Calculated properties

r2SCAN+rVV10 shifted to the HSE06 gap gives K3PmHo2S6 (C2/m) a static index of refraction (electronic only) of 2.16, an electronic part of the relative permittivity (εel) of 4.67, a n at 589 nm of 2.26, a birefringence Δn at long wavelengths of 0.107, a double refraction for 589 nm light of 0.135 and a νd of 15. r2SCAN+U+rVV10 shifted to the HSE06 gap gives CsYCoCl6 (C2) a static index of refraction (electronic only) of 1.65, an electronic part of the relative permittivity (εel) of 2.74, a n at 589 nm of 1.68, a birefringence Δn at long wavelengths of 0.011, a double refraction for 589 nm light of 0.012 and a νd of 40. r2SCAN shifted to the HSE06 gap predicts that Pr2Pd2O7 (Fd-3m) (remark: 4f levels left out) has a static index of refraction (electronic only) of 2.64, an electronic part of the relative permittivity (εel) of 6.96, a n at 589 nm of 2.88, a direct optical absorption onset E_onset at 1 μm⁻¹ of 2.79 eV, a theoretical offset of the absorption onset above the band gap of 0.66 eV and a direct optical absorption onset E_onset at 10 μm⁻¹ of 3.13 eV. r2SCAN+rVV10 shifted to the HSE06 gap predicts that C2H8Br2N2Zn (Ima2) has a static index of refraction (electronic only) of 1.74, an electronic part of the relative permittivity (εel) of 3.01, a n at 589 nm of 1.76, a birefringence Δn at long wavelengths of 0.054, a double refraction for 589 nm light of 0.058 and a νd of 42. In experiments on AlF3 (R-3c), the refractive index is 1.38 (at 589 nm). r2SCAN shifted to the HSE06 gap predicts that alpha-AlF3 (R-3c) has a static index of refraction (electronic only) of 1.37, an electronic part of the relative permittivity (εel) of 1.87, a n at 589 nm of 1.37, a birefringence Δn at long wavelengths of 0.001, a double refraction for 589 nm light of 0.001 and a νd of 160. r2SCAN+U shifted to the HSE06 gap gives MnP4O12 (P21/c) a static index of refraction (electronic only) of 1.80, an electronic part of the relative permittivity (εel) of 3.22, a n at 589 nm of 1.86, a birefringence Δn at long wavelengths of 0.042, a double refraction for 589 nm light of 0.054 and a νd of 13. r2SCAN shifted to the HSE06 gap predicts that PrHf3F15 (R3m) has a static index of refraction (electronic only) of 1.52, an electronic part of the relative permittivity (εel) of 2.31, a n at 589 nm of 1.53, a birefringence Δn at long wavelengths of 0.014, a double refraction for 589 nm light of 0.014 and a νd of 90. r2SCAN+rVV10 shifted to the HSE06 gap gives RbSn2Br5 (I4/mcm) a static index of refraction (electronic only) of 2.21, an electronic part of the relative permittivity (εel) of 4.89, a n at 589 nm of 2.34, a birefringence Δn at long wavelengths of 0.085, a double refraction for 589 nm light of 0.129 and a νd of 12.